First-principles data

crystal, space group, case, theory, remark, result
(0001) face of beta-Si₃N₄ carrying 6.0 NH₂ sites and 6.0 NH sites per nm², -, "those unreacted N-H bonds that were held in place (21 per cell) around the step N-H* + Si(nPr)(OMe)3 → N-Si(nPr)(OMe)2* + MeOH, supercell cross-section 1.5 nm²", finite-field PBEsol, not checked against measurements; each bond is taken as a local mode, "ΣI_IR of their stretches (before the step, E ∥ surface normal) 231 km/mol"
reaction RuCp2* → Ru(Cp)* + (Cp)* on Al-terminated RuAl(100) precovered with 5.0 C2H5 per nm², -, cell cross-section 1.61 nm^2, r2SCAN+rVV10//rev-vdW-DF2, the same calculation in rev-vdW-DF2 missed its lab check on clean surfaces' barriers; a lower path may have been missed; DFT didn't follow the whole path, "activation barrier relative to the adsorbed reactant 3.19 eV; Ea,app (from the gas-phase reactant) 2.67 eV"
rhodium metal, "Fm-3m, #225", "randomly distributed substitutional Mo on Rh sites, defect-to-lattice-site ratio 12.0:100, frozen ions, orientationally averaged", LDA + Kubo-Greenwood on PBEsol geometries, -, electrical resistivity in the T → 0 limit 24.0 μΩ-cm; specific residual resistivity of the defects ρ0/c 2.0 μΩ cm per % of sites
gaseous Ru(iPrCp)2, -, name: bis(isopropylcyclopentadienyl)ruthenium, binary-encounter-Bethe (BEB) theory on Hartree-Fock orbitals with an ωB97M-V threshold, not checked against measurements, total electron-impact ionization cross section at 8 eV 0.351 Å²; total electron-impact ionization cross section at 10 eV 1.72 Å²
formation of Zn(C₂H₅)* and C₂H₅* from Zn(C₂H₅)₂* on the (111) facet of Ir already carrying 4.8 C₂H₅* per nm², -, cell cross-section 1.03 nm^2, optB88-vdW//rev-vdW-DF2, the same calculation in rev-vdW-DF2 missed its lab check on clean surfaces' barriers, "Ea,app (from the gas-phase reactant) -0.66 eV; difference in gas-referenced transition-state energy between the covered and clean surfaces (covered − clean) 1.14 eV"
scission of TiCl* into Ti* and Cl* on a Ti₅Si₃(0001) surface exposing both Si and Ti, -, -, harmonic transition-state theory on r2SCAN+rVV10//rev-vdW-DF2, "the same calculation in rev-vdW-DF2 missed its lab check on barriers; run without spin, with rev-vdW-DF2's change with spin added", log10 of the forward rate constant in s⁻¹ at 200 °C 7.3; log10 of the forward rate constant in s⁻¹ at 300 °C 8.2; log10 of the forward rate constant in s⁻¹ at 400 °C 8.9
α-cristobalite SiO2(101) with 4.9 single silanols per nm², -, "reaction O-InMe(dmp)* + NH3 → O-In(NH2)(dmp)* + CH4 (co-reactant's ligand exchange; following O-H* + InMe2(dmp) → O-InMe(dmp)* + CH4; the grafted In is bonded to one O of the surface; dmp = 3-dimethylaminopropyl), 1.63 nm² cell", r2SCAN+rVV10, this method missed its lab check on barriers; a higher saddle may lie on the way, intrinsic activation energy (adsorbed state to transition state) 1.27 eV; E(TS) − E(separated reactants) 0.55 eV
clean rutile TiO₂(110), -, "ordered monolayer of the phosphonic acid C12H11O3P (R-PO(OH)2 → RPO3H* + H*, R = biphenyl-4-yl, H* on a surface anion)", rev-vdW-DF2, "not checked against measurements; sensitive to the slab's thickness; a small difference, which magnifies errors; at one density or more, protons moved, so the layer isn't quite the equation's product", "ΔE per added molecule (2.61 → 3.49 molecules/nm², ΔE < 0 favorable) -2.5 eV"
c-indium(III) oxide, -, "substitutional C on the O site, total magnetic moment 1 μB for q = +3 and 0 μB for q = +2", r²SCAN, it has rearranged away from the named sites; a lower state was found; one charge is never the lowest (negative U), ΔQ (+3/+2) 6.94 amu^½ Å; largest atomic displacement between the +3 and +2 charge states 0.57 Å
"distorted, bare (100) slab of cubic TaN", -, "surface Ta atom (bonded to 5 N and H, and to C of the adsorbate; 0.7 Å below the adsorbate-free surface's top heavy atom; one of 2 alike) beside intact adsorbed InMe3, surface coverage 0.65 nm⁻²", PBEsol ΔSCF on r2SCAN+rVV10 geometries, "its lab check passed, but had no case like this; the thin slab distorts; the surface is metastable, as it has a lower form; the slab is probably too thin, so it may be 0.4 eV off; at best metastable, as a reacted form is lower", XPS chemical shift of Ta 4f7/2 from the substrate component -0.08 eV
one molybdenum adatom on a 1×1 commensurate zinc overlayer two atomic layers thick on Cu(100), -, -, GGA-PBEsol, "the same calculation in r2SCAN+rVV10 missed its lab check on metal adatoms; a lower site may have been missed; the adatom is metastable, as it's lower once it enters or rearranges the surface; the adatom is partly embedded, or the surface buckles under it; probably depends on the cell's size; functionals disagree on its spin; the added element's arrangement is assumed", ΔE_ads from the free atom (negative = exothermic) -3.568 eV
polar o-HfO₂ co-doped on the cation sublattice with Sc (6.25%) and Mo (3.12%), -, "unstressed, one Hf₂₉Sc₂MoO₆₄ SQS, +P to −P along the lowest unconstrained path located, 32 f.u. switched", r2SCAN+rVV10, not checked against measurements, polarization reversal barrier 58.0 meV per formula unit